We ran PET-OMat-S (machine-learned potential) on rhombohedral FeLaO6Sb2 (R3) (remark: doubtful: it relaxed to a cell whose proportions differ from the given one's by over 8%) and found that its bulk modulus B is 61 GPa.